## tetragonal Ti$_2$MoSn [P4/mmm, tetragonal]
r2SCAN meta-GGA results
nearest-neighbour Ti–Mo distance: 2.82 Å
nearest-neighbour Ti–Sn distance: 2.82 Å

## orthorhombic SrPdGa$_2$Si [Imm2, orthorhombic]
r2SCAN meta-GGA results
nearest-neighbour Pd–Si distance: 2.50 Å
nearest-neighbour Ga–Si distance: 2.52 Å
nearest-neighbour Sr–Ga distance: 3.25 Å

## K2GeF8 [C2/m]
r2SCAN meta-GGA results
nearest-neighbour F–F distance: 1.42 Å
nearest-neighbour Ge–F distance: 1.80 Å
nearest-neighbour K–F distance: 2.64 Å

## tetragonal CeNi$_2$Sn$_2$ [P4/nmm, tetragonal]
r2SCAN meta-GGA results
nearest-neighbour Ni–Sn distance: 2.50 Å
nearest-neighbour Ce–Ni distance: 3.27 Å

## hexagonal YCo$_4$Ga [P6/mmm, hexagonal]
r2SCAN meta-GGA results
nearest-neighbour Co–Co distance: 2.42 Å
nearest-neighbour Co–Ga distance: 2.52 Å
nearest-neighbour Y–Co distance: 2.75 Å

## Sm2CoGa8 [P4/mmm]
r2SCAN meta-GGA results
nearest-neighbour Co–Ga distance: 2.47 Å
nearest-neighbour Ga–Ga distance: 2.53 Å
nearest-neighbour Sm–Ga distance: 3.00 Å

## CsCoNp2S4 [Cmcm]
r2SCAN meta-GGA results
nearest-neighbour Co–S distance: 2.32 Å
nearest-neighbour Np–S distance: 2.77 Å
nearest-neighbour Cs–S distance: 3.42 Å

## Mg2Ag3Ga4 [C2/m]
r2SCAN meta-GGA results
nearest-neighbour Ag–Ga distance: 2.85 Å
nearest-neighbour Mg–Ag distance: 2.86 Å

## Na2CuNiF6 [P21/c]
r²SCAN+U results
nearest-neighbour Cu–F distance: 1.92 Å
nearest-neighbour Ni–F distance: 1.97 Å
nearest-neighbour Na–F distance: 2.23 Å

## CsRu(NH3)6(ClO4)2Cl2 [R-3]
r²SCAN+rVV10 results
nearest-neighbour N–H distance: 1.02 Å
nearest-neighbour O–Cl distance: 1.45 Å
nearest-neighbour Ru–N distance: 2.11 Å
nearest-neighbour H–Cl distance: 2.35 Å
nearest-neighbour Cs–O distance: 3.06 Å

## ZnPt2RhO6 [Cmmm]
r2SCAN meta-GGA results
nearest-neighbour Rh–O distance: 1.95 Å
nearest-neighbour Pt–O distance: 2.01 Å
nearest-neighbour Zn–O distance: 2.16 Å

## tetragonal LaAu$_2$Sn$_2$ [I4/mmm, tetragonal]
r2SCAN meta-GGA results
nearest-neighbour Au–Au distance: 2.66 Å
nearest-neighbour Au–Sn distance: 2.83 Å
nearest-neighbour La–Au distance: 3.43 Å

## orthorhombic Y$_4$AuS$_3$ [Cmmm, orthorhombic]
r2SCAN meta-GGA results
nearest-neighbour Y–S distance: 2.79 Å
nearest-neighbour Y–Au distance: 2.84 Å

## Zn3V2Si4O14 [C2/c]
r²SCAN+U results
nearest-neighbour Si–O distance: 1.61 Å
nearest-neighbour V–O distance: 1.90 Å
nearest-neighbour Zn–O distance: 1.91 Å

## Ba4PdI4 [C2/m]
r²SCAN+rVV10 results
nearest-neighbour Ba–Pd distance: 2.95 Å
nearest-neighbour Ba–I distance: 3.50 Å

## rhombohedral BaCu$_{12}$Si$_6$ [R$\bar{3}$m, rhombohedral]
r2SCAN meta-GGA results
nearest-neighbour Cu–Si distance: 2.33 Å
nearest-neighbour Ba–Cu distance: 3.34 Å

## orthorhombic Sr$_3$Ge$_2$Si$_2$ [Immm, orthorhombic]
r2SCAN meta-GGA results
nearest-neighbour Si–Si distance: 2.41 Å
nearest-neighbour Ge–Si distance: 2.49 Å
nearest-neighbour Sr–Si distance: 3.24 Å

## triclinic C$_{12}$H$_9$ClFNO$_3$ [P$\bar{1}$, triclinic]
r²SCAN+rVV10 results
nearest-neighbour C–Cl distance: 1.71 Å

## LuAu3 [Pmmn]
r2SCAN meta-GGA results
nearest-neighbour Au–Au distance: 2.93 Å
nearest-neighbour Lu–Au distance: 2.95 Å

## C12H18BaN8O10 [C2]
r²SCAN+rVV10 results
nearest-neighbour Ba–O distance: 2.75 Å

## hexagonal Hf$_3$Rh$_2$Ga$_3$ [P$\bar{6}$2m, hexagonal]
r2SCAN meta-GGA results
nearest-neighbour Hf–Rh distance: 2.69 Å
nearest-neighbour Rh–Ga distance: 2.78 Å

## tetragonal CeAgOTe [P4/nmm, tetragonal]
r2SCAN meta-GGA results
nearest-neighbour Ce–O distance: 2.39 Å
nearest-neighbour Ag–Te distance: 2.90 Å

## tetragonal FeCoNi [I4mm, tetragonal]
r2SCAN meta-GGA results
nearest-neighbour Co–Ni distance: 2.46 Å
nearest-neighbour Fe–Fe distance: 2.46 Å

## monoclinic C$_{13}$H$_{15}$BrO$_3$ [P2$_1$, monoclinic]
r²SCAN+rVV10 results
nearest-neighbour H–O distance: 0.99 Å
nearest-neighbour C–H distance: 1.08 Å
nearest-neighbour C–C distance: 1.34 Å
nearest-neighbour C–O distance: 1.36 Å
nearest-neighbour C–Br distance: 1.91 Å

## tetragonal FeRhPd$_6$ [P4/mmm, tetragonal]
r2SCAN meta-GGA results
nearest-neighbour Fe–Pd distance: 2.72 Å
nearest-neighbour Pd–Pd distance: 2.72 Å
nearest-neighbour Rh–Pd distance: 2.74 Å

## BaYCuSe3 [Cmcm]
r²SCAN+rVV10 results
nearest-neighbour Cu–Se distance: 2.45 Å
nearest-neighbour Y–Se distance: 2.81 Å
nearest-neighbour Ba–Se distance: 3.23 Å

## orthorhombic Cs$_2$CuCl$_4$ (caesium tetrachlorocuprate) [Pnma, orthorhombic]
r²SCAN+U+rVV10 results
nearest-neighbour Cu–Cl distance: 2.22 Å
nearest-neighbour Cs–Cl distance: 3.43 Å

## rhombohedral ZrTi$_4$Te$_8$ [R$\bar{3}$m, rhombohedral]
r²SCAN+rVV10 results
nearest-neighbour Ti–Te distance: 2.75 Å
nearest-neighbour Zr–Te distance: 2.85 Å

## orthorhombic BaAgGa$_2$Sn [Imm2, orthorhombic]
r2SCAN meta-GGA results
nearest-neighbour Ag–Ga distance: 2.63 Å
nearest-neighbour Ga–Sn distance: 2.79 Å
nearest-neighbour Ba–Ga distance: 3.53 Å

## rhombohedral YBiTe$_3$ [R3m, rhombohedral]
r²SCAN+rVV10 results
nearest-neighbour Y–Te distance: 3.00 Å
nearest-neighbour Bi–Te distance: 3.03 Å

## cubic RhPtP [F$\bar{4}$3m, cubic]
r2SCAN meta-GGA results
nearest-neighbour Pt–P distance: 2.42 Å
nearest-neighbour Rh–P distance: 2.42 Å

## monoclinic BaAu$_2$GeSe$_2$S$_2$ [C2, monoclinic]
r²SCAN+rVV10 results
nearest-neighbour Ge–S distance: 2.24 Å
nearest-neighbour Au–S distance: 2.33 Å
nearest-neighbour Ge–Se distance: 2.38 Å
nearest-neighbour Ba–S distance: 3.32 Å